First-principles data

Compound	Space group	Method	Calculated least direct gap [eV]
VTiCrO6	#102	r²SCAN+U	0.88